DFT results

| Compound | Symmetry | System | Functional | Remark | Magnetization M [μB/atom] |
|---|---|---|---|---|---|
| Co3IrNi2Ru2 | Pmmm | biaxially strained by +1.5% in the (001) plane, cell otherwise fixed | LDA | - | 0.65 |
| Fe3Pt2Ni5 | P3m1 | - | r2SCAN | - | 1.26 |
| AlCo3Mn2 | Cmmm | +1% uniaxial strain parallel to [001] | PBEsol | - | 1.34 |
| AlCu2O4V | P-3m1 | - | MS-PBEl | - | 0.25 |
| Co12FeMn3 | Im-3m | with the lattice vectors of Mn3FeIr12 | N12 | - | 2.03 |
| MnRu2Al3 | P4/mmm | on the lattice of MnFe2Al3 | PBEsol | - | 0.33 |
| AlCoFe2Sc2 | C2/m | biaxially strained by +2% in the (100) plane, cell otherwise fixed | PBEsol | - | 0.57 |
| HfMn2S8Zr2 | C2/m | - | PBEsol | - | 0.74 |
| VSnPt2S8 | P3m1 | - | LDA | - | 0.09 |
| Mn2Hg2SeTe3 | Cm | on the lattice of Zn2Hg2SeTe3 | PBEsol | doubtful: it relaxed to a cell whose proportions differ from the given one's by over 8% | 1.22 |
| GaLiMn2O6 | R3 | FM spin arrangement | SCAN | - | 0.60 |
| Bi2Cr2Ra | I4/mmm | ε_biax = -1% in the (110) plane | PBEsol | - | 0.00 |